DFT (r2SCAN) predicts that Co4RhS8 (C2/m) has a CIE L* of 73, a redness (a*) of 1, a CIE b* of 2 and a C* value in CIELAB color space of 2.
DFT (r2SCAN) gives ZrTa2Mn3 (P4/mmm) a CIE L* of 80, a redness (a*) of -1, a CIE b* of -1 and a C* value in CIELAB color space of 1.
DFT (r2SCAN) predicts that orthorhombic La₃GaGe (Pmmn) has a CIE L* of 77, a redness (a*) of -1, a CIE b* of 2 and a C* value in CIELAB color space of 2.
DFT (r2SCAN) gives rhombohedral LaMgPdCu (R3m) a CIE L* of 78, a redness (a*) of 5, a CIE b* of 11 and a C* value in CIELAB color space of 12.
DFT (r2SCAN) predicts that monoclinic Hf₈MnCo₂ (C2/m) has a CIE L* of 79, a redness (a*) of 1, a CIE b* of -1 and a C* value in CIELAB color space of 1.
DFT (r2SCAN) predicts that tetragonal Zr₄Co₃In₁₆ (P4/mmm) has a CIE L* of 77, a redness (a*) of 1, a CIE b* of -2 and a C* value in CIELAB color space of 2.
DFT (r2SCAN) predicts that tetragonal Y₅PtGa₂ (I4/mcm) has a CIE L* of 78, a redness (a*) of 0.00, a CIE b* of 13 and a C* value in CIELAB color space of 13.
r²SCAN+rVV10 predicts that orthorhombic RbInTe (Cmcm) has a CIE L* of 54, a redness (a*) of 0.00, a CIE b* of -12 and a C* value in CIELAB color space of 12.
DFT (r2SCAN) gives orthorhombic SrCu₃Zn (Imma) a CIE L* of 85, a redness (a*) of -2, a CIE b* of 8 and a C* value in CIELAB color space of 8.
DFT (r2SCAN) predicts that orthorhombic Mg₃AgGa₄ (Immm) has a CIE L* of 90, a redness (a*) of 2, a CIE b* of -1 and a C* value in CIELAB color space of 2.
DFT (r2SCAN) gives hexagonal YNiCu₄ (P6̄m2) a CIE L* of 82, a redness (a*) of -3, a CIE b* of 2 and a C* value in CIELAB color space of 3.
DFT (r2SCAN) predicts that rhombohedral Hf₂GaC (R3m) has a CIE L* of 72, a redness (a*) of 4, a CIE b* of 3 and a C* value in CIELAB color space of 5.
DFT (r2SCAN) predicts that monoclinic Hf₂CuAs (P2₁/m) has a CIE L* of 70, a redness (a*) of 1, a CIE b* of -1 and a C* value in CIELAB color space of 1.
DFT (r2SCAN) predicts that orthorhombic Ag₄Zn₅Sn (Immm) has a CIE L* of 87, a redness (a*) of 3, a CIE b* of 10 and a C* value in CIELAB color space of 10.
DFT (r2SCAN) predicts that tetragonal Ca₂Pt₃CuGe₄ (P4̄m2) has a CIE L* of 82, a redness (a*) of 0.00, a CIE b* of 14 and a C* value in CIELAB color space of 14.
DFT (r2SCAN) gives rhombohedral La₂Ir₅Ga₂ (R3̄m) a CIE L* of 82, a redness (a*) of 0.00, a CIE b* of 4 and a C* value in CIELAB color space of 4.